DFT results

compound  space group  system  method  remark  result
CdGa$_2$SiO$_6$  P$\bar{3}$m1, no. 164  neutral V$_{Ga}$ defect, 40-atom supercell, elemental reference states  PBEsol  -  ΔE$_f$ 7.93 eV
tetragonal BTO  P4mm, no. 99  neutral V$_{O}$ defect (next to 1 Ti), 30-atom host supercell  SCAN+rVV10  doubtful  total magnetic moment per cell 1.945 μB